Simulation summary

PBE0-D3(BJ)/SMD//B3LYP-D4 predicts that Hf–N bond cleavage in Hf(OH)3-NH2 (a cluster model of an oxidized hafnium nitride surface) by HF2⁻ in aqueous solution (3 additional explicit water molecules, 1 M etchant, pathway in which the metal first binds the incoming group) (remark: this method missed its lab check; includes the metal's uptake of water; the metal may hold too few waters) has a Gibbs energy of the product complex relative to the separated reactants (25 °C) of -162.5 kJ/mol.

DD-PBE0 on HSE06 geometries predicts that the point defect Ta_Hf in m-hafnium dioxide (charge -1, spin 1, about C1 symmetry, nucleus: Hf with 7 O at 2.06 to 2.24 Å, 4.04 Å from the atom with the most spin) (remark: hardly checked against measurements for such a metal; the isotropic part lacks core polarization) has an isotropic ¹⁷⁷Hf hyperfine coupling a of 3.86 MHz and an axial ¹⁷⁷Hf hyperfine coupling b (A∥ = a + 2b) of 0.33 MHz.

a collision-limit estimate on PBE0-D3(BJ) predicts that the gas-phase reaction Nb(SiH3)F4 → NbF4 + SiH3 (remark: not checked against measurements) has a log10 of an upper bound on the high-pressure rate constant in s⁻¹ (200 °C) of -1.3, a log10 of an upper bound on the high-pressure rate constant in s⁻¹ (300 °C) of 2.0 and a log10 of an upper bound on the high-pressure rate constant in s⁻¹ (400 °C) of 4.2.

transition-state theory on optB88-vdW//r2SCAN+rVV10 predicts that tetrakis(dimethylamido)molybdenum adsorbed on a full inhibitor layer of (dimethylamino)trimethylsilane (bound by SiMe3(NMe2) + H* → SiC3H9* + C2H7N; 2.7 per nm²) on amorphous Al2O3 with 7.2 OH per nm² (1.11 nm² cell) (remark: not checked against measurements; one patch of a glass that a learned potential made; the slab has a lower form; with estimated vibrations) has a log10 of the rate constant of molecular desorption in s⁻¹ (150 °C) of 8.7, a log10 of the rate constant of molecular desorption in s⁻¹ (250 °C) of 10.6 and a log10 of the rate constant of molecular desorption in s⁻¹ (350 °C) of 11.9.

PBE0-D3(BJ)//ωB97X-D3(BJ) predicts that the gas-phase dissociative ionization e⁻ + SnMe2(OMe)2 → SnMe(OMe)2 + CH3⁺ + 2 e⁻ (remark: not checked against measurements) has a thermochemical threshold energy at 0 K of 12.77 eV.

r2SCAN predicts that the asymmetric 40.5° grain boundary (5 -14 3)/(-5 -13 6) (Σ23) in CsCl-type NiAl has an excess volume per area of 0.35 Å, a shortest Al-Al distance of 2.51 Å, a shortest Al-Ni distance of 2.27 Å and a shortest Ni-Ni distance of 2.35 Å.

PBE0-D3(BJ)//ωB97X-D3(BJ) gives the gas-phase dissociative electron attachment e⁻ + MoO(Me-amd) → Mo(Me-amd)⁻ + O (Me-amd: N,N'-dimethylacetamidinato) (remark: not checked against measurements; a ground state's spin is unsure) a thermochemical threshold energy at 0 K of 6.52 eV.

r2SCAN predicts that Ti at the coincidence interface of Cu(111) with Ti(0001) (area per solute 0.66 nm², surface cell ratio 4:3, relative rotation 30°, residual Ti strain -0.6% / -0.6%) (remark: this method missed its lab check; an idealized interface, with no sites tried inside the Ti; the conductor would break within itself first) has a Rice-Wang change in the work of separation per solute atom (negative if embrittling) (solute on the Ti fracture surface) of 0.77 eV and a change in the work of separation per area (solute on the Ti fracture surface) of 0.19 J/m².

HSE06 on r2SCAN geometries predicts that an In atom (bonded to 6 O; 2.78 Å from the defect) at an O vacancy (charge +2; the missing O was bonded to 2 In, 1 Ga and 1 Zn; nearest metals In at 2.0 Å, Zn at 2.1 Å, Ga at 2.3 Å, In at 2.8 Å and In at 2.8 Å) in amorphous InGaZnO4 (cooled at 3 K/ps) (remark: such values missed their lab check, which had only other elements; a learned potential made the glass; includes a lasting rearrangement of the glass) has a quadrupole coupling C_Q of ¹¹⁵In of 341 MHz.

scalar-relativistic LDA predicts that an isolated pair of neutral Re and Hg atoms (lowest electronic state found, relative to the separate atoms) (remark: not checked against measurements; lacks spin-orbit coupling, which matters here) has an interaction energy (1.2 Å apart) of 132.5 eV, an interaction energy (1.3 Å apart) of 86.09 eV, an interaction energy (1.4 Å apart) of 56.64 eV, an interaction energy (1.5 Å apart) of 37.68 eV, an interaction energy (1.6 Å apart) of 24.97 eV and an interaction energy (1.8 Å apart) of 10.64 eV.

rev-vdW-DF2 on r2SCAN+rVV10 geometries predicts that the reaction P-O + H2 → P-H + H-O of one molecule with one P-O bond in Si28B6P4O75 model of BPSG with three B and two P for every 14 Si (mean of representative bonds, n = 3) (remark: barely checked against measurements; the glass is a bond-switching model; probably about 0.2 eV too low, to judge by coupled cluster on molecules; the H passes by way of another atom; at some sites a higher saddle may lie on the way) has a transition-state energy (relative to the free gas and the empty glass) of 2.14 eV and an activation barrier (from the molecule's lowest state beside the bond) of 2.09 eV.

PBE0-D3(BJ)//ωB97X-D3(BJ) predicts that the gas-phase dissociative electron attachment e⁻ + Mg(NMe2) → Mg + NMe2⁻ (remark: not checked against measurements) has a thermochemical threshold energy at 0 K of 0.84 eV.

PBE0-D3(BJ)/SMD//B3LYP-D4 with no outer waters gives the formation of [Mo(NH3)(H2O)5]³⁺ from [Mo(H2O)6]³⁺ and NH3 in water with loss of H2O (remark: the same calculation in ωB97M-V/SMD missed its lab check; the method's mean absolute error on like measurements is 8.8 log units) a log10 of the binding constant at 25 °C of 9.1.

LAK on r2SCAN geometries gives an O atom (bonded to 3 In and 1 Ga at 1.95 to 2.48 Å) in amorphous In-Ga-Zn-O (In:Ga:Zn = 2:2:1) (defect-free, melt-quenched sample 7) (remark: such values missed their lab check; a learned potential made the glass) a quadrupole coupling C_Q of ¹⁷O of 3.27 MHz.

r2SCAN+rVV10//rev-vdW-DF2 gives the reaction Al(CH2CHCH2)(N(CH3)2)2* → Al(N(CH3)2)2* + CH2CHCH2* on Al/Ir-terminated IrAl(110) (remark: this method puts whole depositions too far uphill) a reaction energy (each species adsorbed separately) of -0.79 eV.

harmonic transition-state theory on rev-vdW-DF2 gives CHCHCCHCH* → CHCHCCH* + CH* on Mo(110) (remark: this method missed its lab check on barriers) a log10 of the forward rate constant in s⁻¹ (200 °C) of 7.8, a log10 of the forward rate constant in s⁻¹ (300 °C) of 8.7, a log10 of the forward rate constant in s⁻¹ (400 °C) of 9.4 and a log10 of the backward rate constant in s⁻¹ (300 °C, per site at unit coverages) of 1.8.

r2SCAN+rVV10 predicts that HfCl4 adsorbed on a full inhibitor layer of 1,2,4-triazole (bound by triazole → C2H2N3* + ½ H2; 5.4 per nm²) on bare (111) face of copper (in-plane cell area 1.48 nm²) has a shortest distance from the molecule's Hf to an inhibitor's N of 2.41 Å, a height of the precursor's Hf above the undisturbed layer's top heavy atom of 1.9 Å and a net Bader charge of the adsorbed molecule of -0.08 e.

transition-state theory on rev-vdW-DF2 on r2SCAN+rVV10 geometries predicts that one Kr atom + pristine monolayer graphene (free-standing) (remark: not checked against measurements; bonds of the sheet break open; rough, by a factor of ten or more; no tunnelling) has a log10 of the rate of crossing the barrier through the sheet in s⁻¹ (per opening, from the gas at 1 bar, 25 °C) of -308.5 and a log10 of the rate of crossing the barrier through the sheet in s⁻¹ (per opening, from the gas at 1 bar, 400 °C) of -133.6.

rev-vdW-DF2 gives the reaction SiO* → O* + Si* on Si-terminated PtSi(011) (axes b < a < c) a O-Si distance in the transition state (breaking bond) of 2.98 Å, a magnitude of the transition state's imaginary frequency (rigid slab) of 89 cm-1, a net Bader charge on the adsorbate in the transition state of -0.73 e and a zero-point correction to the forward barrier of -0.03 eV.

CCSD(T)//ωB97X-D3(BJ) predicts that the O-loss channel forming VO⁻ in DEA to gaseous VO2 (remark: not checked against measurements; some of this molecule's thresholds have a large triples correction; spin-contaminated) has a thermochemical threshold energy at 0 K of 4.53 eV.

r2SCAN+rVV10 gives the reaction Hf-O-H* + SiH3(NiPr2) → Hf-O-SiH3* + HNiPr2 (next cycle's ligand exchange; following O-H* + HfCl4 → O-HfCl3* + HCl and then O-HfCl3* + H2O → O-HfCl2(OH)* + HCl and then O-HfCl2(OH)* + H2O → O-HfCl(OH)2* + HCl and then O-HfCl(OH)2* + H2O → O-Hf(OH)3* + HCl; the grafted Hf is bonded to one O and one OH of the surface) on hydroxylated α-cristobalite SiO2(101) with 4.9 single silanols per nm² (in-plane supercell area 1.63 nm²) (remark: not checked against measurements) an adsorption energy before reaction (negative if bound) of -0.86 eV, a reaction energy (from the separated reactants to the separated products) of -0.75 eV, a reaction energy (from the separated reactants to the separated products, at the best site found) of -0.86 eV, a reaction energy (from the separated reactants to the adsorbed products, before desorption) of -1.53 eV and a desorption energy of the gaseous product of 0.78 eV.

ωB97M-V/SMD//B3LYP-D4 with 12 explicit outer waters gives [Al(H2O)6]³⁺ + C6H12NO4⁻ ⇌ [Al(C6H13NO4)(OH)(H2O)4]²⁺ + H2O in water (ligand, in any protonation state: bicinate) (remark: this method missed its lab check; the method's mean absolute error on like measurements is 1.8 log units) a log10 of the binding constant at 25 °C of 10.3 and a standard Gibbs energy of reaction at 25 °C of -59.0 kJ/mol.

ωB97M-V//ωB97X-D3(BJ) gives gaseous GaMe(NSi2H6) (name: (disilylamido)(methyl)gallium) (remark: not checked against measurements) an adiabatic electron affinity of 1.86 eV.

r2SCAN+rVV10 gives rocksalt-structured AlN with 25% of its cation sites taken by Zn and 8.33% by W (cell and ions relaxed to zero stress, single Al32Zn12W4N48 SQS cell) (remark: not checked against measurements) a lattice constant a of 4.147 Å.

PBEsol ΔSCF on r2SCAN+rVV10 geometries gives an O atom (bonded to N, and to Si of the surface) of intact adsorbed N2O on bare NiSi(010), in the setting Pnma, whose b is the shortest axis (coverage 0.89 per nm²) (remark: not checked against measurements; the thin slab distorts; the surface is metastable, as it has a lower form; at best metastable, as a reacted form is lower; a bond of the surface opens) a core-level O 1s binding-energy shift (relative to O bonded to N in gaseous N2O, after adding the adsorbate-free surface's work function) of -5.85 eV.

r2SCAN-D4/SMD//B3LYP-D4 gives Si–N scission by H3PO4(aq) at Si(OH)2-NH in cyclo-Si(OH)2NH(SiH2NH) (Si3N4 cluster model) (microsolvated by 3 extra waters, 1 mol/L etchant, associative route) (remark: this method missed its lab check; rough, as its top isn't a saddle; ωB97M-V's Si-N barriers are far below those from measured etch rates) a Gibbs energy barrier at 25 °C (largest rise from the reactants or any minimum reached first) of 6.5 kJ/mol and a log10 of the Eyring rate per bond in s⁻¹ (25 °C, 1 mol/L of etchant) of 11.7.

rev-vdW-DF2 gives the band of the C-H stretch of CH3 bonded to N (the 5th highest in wavenumber of 5 such; one mode per cell) at the reacting site after the step Hf(NMe2)4 → Hf(NMe2)3* + NMe2* on bare Ru(0001) (1.0 nm² cell) (remark: such values missed their lab check in r2SCAN+rVV10; the product may have lower forms) a harmonic wavenumber of 2709 cm-1.

r2SCAN+rVV10 gives SiMeCl3 adsorbed on Si(100)-(2×1), with one H on each dimer atom (molecular adsorption, coverage 0.85 nm⁻²) a shortest nonbonded distance from adsorbate Cl to surface H of 2.98 Å, a largest change in Si-Cl bond length on adsorption of 0.005 Å, a largest change in Si-C bond length on adsorption of -0.001 Å and a largest change in C-H bond length on adsorption of 0.000 Å.

r2SCAN+rVV10 gives a free-standing rock-salt (Fm-3m) ZnO(110) slab with 10 cation layers (adsorbate-free) (remark: not checked against measurements; the k-mesh can miss a band edge) an ionisation energy (mean of both faces) of 5.30 eV, an electron affinity (mean of both faces) of 4.73 eV and a calculated band gap (counting any surface states) of 0.57 eV.

r2SCAN+rVV10//rev-vdW-DF2 gives NH3 adsorbed on Al-terminated Al3Ta(110) (remark: the same calculation in rev-vdW-DF2 missed its lab check on binding energies) a harmonic free energy of adsorption at 10 Pa (200 °C) of 0.13 eV, a harmonic free energy of adsorption at 10 Pa (300 °C) of 0.34 eV and a harmonic free energy of adsorption at 10 Pa (400 °C) of 0.54 eV.

PBEsol gives chlorine substituted for tungsten at the (103)[010] symmetrical tilt grain boundary in C11b-structured WSi2 (one segregated atom for every 1.00 nm² of boundary) (remark: not checked against measurements; a lower, rearranged form isn't counted) a Rice-Wang change in the work of separation per solute atom (negative if embrittling) (solute left where the cleavage finds it) of -5.33 eV.

DD-PBE0 gives H_i defect in amorphous Ga-Zn oxide, cation ratio Ga:Zn = 5:1 (sample #7 (174 atoms), Fermi level at the CBM, relative to ½H2) (remark: a learned potential made the glass; not checked against measurements) a formation energy at the most stable site (charge +1) of 0.50 eV and a formation energy at the most stable site (charge -1, counting only the hydride at -1) of 0.00 eV.